Experimentally, SiO2 (amorphous) has a mean surface energy of 0.259 J/m² (296 K, surface enthalpy, dried precipitated silica gel, heat of solution calorimetry). With DFT (PBE), we obtain for the (010) surface of SiO2 (Cc) (13.2 Å film) a surface energy σ of 1.76 J/m^2. Calculations on a (010)-oriented surface of NiCu5 (C2/m) (t_film = 15.1 Å) with DFT (PBE) (remark: doubtful: it includes the strain energy of another functional's geometry) yield a surface energy σ of 1.60 J/m^2. With DFT (PBEsol), we obtain for a (11-20)-oriented surface of GaAl4P3As2 (R3m) (t_film = 7.9 Å) a surface energy σ of 0.86 J/m^2. Measurements on Fe (δ, Im-3m) find a mean surface energy of 2.22 J/m² (high temperature, printed temperature unit doubtful). With LDA (VWN), we obtain for the (0001) surface of hcp Fe (P63/mmc) (7.7 Å film) (remark: doubtful: it includes the strain energy of another functional's geometry) a surface energy σ of 3.57 J/m^2.